With ωB97M-V/SMD//B3LYP-D4, we obtain for INT2 for Sc–O cleavage by H3PO4 in the Sc2O3 cluster model ScF2(H2O)-OSc(OH)2(H2O) in aqueous solution (3 further explicit waters, etchant at 1 mol/L, a path on which the metal first binds the new group; at this point: with the bond whole and a new group other than water on the metal) a Sc-O Wiberg bond order (bond to the leaving group) of 0.21, an intrinsic atomic orbital charge on the central Sc of 1.42 e and an intrinsic atomic orbital charge on the leaving O of -0.70 e.
With ωB97M-V/SMD//B3LYP-D4, we obtain for transition state 1 in the aqueous-phase Sc–O scission of the Sc2O3 model cluster Sc(OH)2(H2O)-OSc(OH)2(H2O) by HCl (3 further explicit waters, etchant at 1 mol/L, its parts already together, a path on which the metal first binds the new group; at this point: Sc-Cl forms) a Sc-O Wiberg bond order (bond to the leaving group) of 0.44 and a Sc-Cl Wiberg bond order (forming bond) of 0.19.